Ag4Pb in R-3m | BEEF-vdW | calculated electronic band gap 0.0 eV
Co₂Ba₃O₆ in I4/mmm, #139 | hybrid DFT (HSE06) | calculated electronic band gap 0.0 eV
Cr₅InS₈ in C2/m, #12 | DFT (r2SCAN) | calculated electronic band gap 0.6 eV
Tl2SnSeTe in P21/m | LDA (VWN) | calculated electronic band gap 0.5 eV
ordered Sr₀.₂₅Ca₀.₇₅Po in Pm-3m, #221, (110) in-plane biaxial strain of +1.5%, no out-of-plane cell relaxation | hybrid DFT (HSE06) | calculated electronic band gap 2.2 eV
fcc Rn, relaxed from fcc | DFT (LDA) | calculated electronic band gap 4.4 eV
C₁₈H₁₀I₂O₂S₂ in P2₁/c, #14 | HSE06+D3(BJ) | calculated electronic band gap 1.9 eV
Ga₄B₃As₇ in R3, #146 | SCAN | calculated electronic band gap 1.4 eV
SO₂ in Aea2, #41 | GW (G₀W₀@r²SCAN) | calculated electronic band gap 7.0 eV
CuCaSr₄ in P4/mmm, #123 | DFT (r2SCAN) | calculated electronic band gap 0.0 eV
YAuPd4 in F-43m | rev-vdW-DF2+U+SOC | calculated electronic band gap 0.0 eV
AlTi₃N in Pm-3m, #221, (111) in-plane biaxial strain of +3%, no out-of-plane cell relaxation | hybrid DFT (HSE06) | calculated electronic band gap 0.0 eV
Hg₄SSe₂Te in R3m, #160, under biaxial strain of +1.5% in the (10-10) plane | DFT (r2SCAN) | calculated electronic band gap 0.0 eV
C₂H₃AuClN in P2₁/m, #11, P = 0.5 GPa | HSE06+D3 | calculated electronic band gap 4.6 eV
CdSr₂O₂I₂ in C2/m, #12 | hybrid DFT (HSE06) | calculated electronic band gap 4.1 eV
PuI₃, two-dimensional crystal | DFT (LDA) (remark: doubtful) | calculated electronic band gap 0.0 eV